First-principles data

According to r2SCAN on HSE06 geometries, the N self-interstitial (N_i) in β-Si3N4 (charge 0, spin 1/2, about Cs symmetry, nucleus: N with 3 Si at 1.71 to 1.74 Å, 2.73 Å from the atom with the most spin, mean of 2 alike) has a CQ(¹⁴N) of -2.08 MHz and a N↑ − N↓ in the atom's Voronoi cell of 0.014 electrons.

At the r2SCAN on r2SCAN+rVV10 geometries level, a C atom (bonded to 3 H and C; one of 2 alike) of intact adsorbed iPrOH on pristine Ru(0001) (coverage 0.99 per nm²) shows a ground-state Bader charge of C of 0.01 e, a C Bader charge (core-hole state, incl. hole charge) of -1.11 e, an increase in the adsorbate's Bader electron population with the core hole (an overestimate of the charge transfer) of 0.33 and a peak-to-peak variation of the initial-state carbon 1s shift among like atoms of 0.19 eV.

According to PBEsol on r2SCAN+rVV10 geometries, a free-standing (110) film of 4 cation layers cut from cubic (fluorite, Fm-3m) CeO2 (bare) (remark: not checked against measurements) has a surface energy (mean of both faces) of 1.12 J/m², an energy relative to the bulk cubic (fluorite, Fm-3m) phase of 728.7 meV per cation and a magnitude of the vacuum-level offset between the two faces of 0.00 eV.

According to rev-vdW-DF2, an adlayer of NH2 on Al-terminated γ-TiAl(110) (1.37 nm² cell) (remark: not checked against measurements; the surface itself rearranges) has an E_form per adsorbate (mean, 5.8 nm⁻², reference states NH3(g), H2(g)) of -0.83 eV and an E_form per adsorbate (mean, 8.8 nm⁻², reference states NH3(g), H2(g)) of -0.75 eV.

According to r2SCAN-D4//ωB97X-D3(BJ), the gas-phase dissociative ionization e⁻ + SnCl2(C2H4) → SnCl2⁺ + C2H4 + 2 e⁻ (remark: not checked against measurements) has a 0 K thermochemical limit for the reaction of 10.18 eV.

At the r2SCAN level, a Co-on-Cu substitution (Co_Cu) in C16 Al2Cu (remark: not checked against measurements) shows a trace of the relaxation volume tensor of -3.6 Å^3, a strain derivative of the formation energy under tensile biaxial strain in the (001) plane of 14 meV/% and a ∂E_form/∂ε for [100] uniaxial loading with free lateral relaxation, tensile strain positive of 5 meV/%.

At the ωB97X-D3(BJ) level, gaseous SiCpF2⁻ (singlet, rearranged, anion of: (cyclopentadienyl)difluorosilicon) shows a net Hirshfeld charge on the Si atom of 0.08 e and a per-atom F Hirshfeld charge of -0.29 e.

At the scalar-relativistic LDA level, an isolated system of one neutral aluminum atom and one neutral rhodium atom (lowest electronic state found, head-on collision, by centre-of-mass energy) (remark: not checked against measurements) shows a r_min at 1000 eV of 0.516 Å and a r_min at 3000 eV of 0.3474 Å.

At the rev-vdW-DF2 level, CH3NH2* ⟶ CH3NH* + H* at the Si-terminated (011) facet of RhSi (MnP structure type, lattice constants b < a < c) (remark: this method missed its lab check) shows an activation energy from the adsorbed reactant of 0.83 eV and a transition-state energy referenced to the vapour-phase reactant of -0.62 eV.

According to LDA, Pca2₁ Hf0.5Zr0.5O2 with 6.25% Sc on cation sites, compensated by vacancies on 1.56% of O sites ((111) film at -2% biaxial strain, one quasi-random Hf15Zr15Sc2O63 cell, uniform polarization reversal with oxygen crossing the cation planes, through Pbcm) (remark: not checked against measurements) has a barrier height for polarization switching of 131.1 meV per formula unit, a total energy change on polarization reversal with the dopant configuration frozen of 8.9 meV per formula unit and a ½ΔP on switching, c-axis component of 65.7 μC cm⁻².

At the r2SCAN+rVV10//rev-vdW-DF2 level, the reaction CHCNC* → CHC* + CN* on Al/Ir-terminated IrAl(110) (remark: the same calculation in rev-vdW-DF2 missed its lab check) shows an activation energy from the adsorbed reactant of 0.29 eV.

According to r2SCAN-D4/SMD//B3LYP-D4, the oxidation of the Ge–Si bond in the SiGe cluster model Ge(SiH3)2F-SiH3 by HO2⁻ in water (3 further explicit waters, etchant at 1 mol/L, multistep oxidation) (remark: this method missed its lab check) has a Gibbs free energy of association of the separated reactants into the reactant complex at 25 °C of 9.6 kJ/mol, a ΔG(IM1) vs. separated reactants (bond intact, 25 °C) of -10.1 kJ/mol, a Gibbs energy at 25 °C of the second transition state, where the germanium–silicon bond breaks, referenced to infinitely separated reactants of -0.2 kJ/mol, a G(INT2) − G(separated reactants) at 25 °C (bond cleaved, no new bond in its place) of -11.7 kJ/mol, a Gibbs energy of the third transition state relative to the separated reactants (Ge-O forms and O-O breaks, 25 °C) of -6.8 kJ/mol and a Gibbs free energy of the product complex relative to the separated reactants at 25 °C of -449.5 kJ/mol.